Simulation summary

In the lab, ZrN (Fm-3m) shows a C44 of 138 GPa (rock salt), a Poisson's ratio of 0.25 and a Debye temperature of 515 K (B1, calorimetric, computed per mole of metal atoms only, low-temperature specific heat). We ran LDA on rocksalt zirconium(III) nitride (#225) and found that its second-order elastic constant C44 is 125.0 GPa, its Poisson's ratio from the Hill-averaged bulk and shear moduli is 0.252, its vL (polycrystal) is 8.179 km/s, its transverse sound velocity vt of the polycrystalline aggregate is 4.712 km/s and its ΘD (elastic) is 687.1 K.
When H₂Na₅P (#123) is calculated with PBE+D3(BJ) (remark: without LO-TO splitting), the top zone-centre optical mode is 759 cm-1.
When ordered In₀.₂Ga₀.₈P (#119) is calculated with PET-OMAD-S+D3(BJ) (machine-learned potential), the Voigt–Reuss–Hill shear modulus is 40.80 GPa, the modulus of elasticity (Hill average) is 104.9 GPa, the second-order elastic constant C11 is 145.2 GPa, the second-order elastic constant C12 is 34.78 GPa, the second-order elastic constant C13 is 63.18 GPa and the second-order elastic constant C33 is 118.3 GPa.
We ran PBE on ordered Hf₀.₇₅Ti₀.₂₅O₂ (#115) (keeping the Hf₃ZrO₈ lattice) and found that its average nearest-neighbour interatomic distance is 2.049 Å and its mean Ti-site bond distance (CN = 4) is 2.012 Å.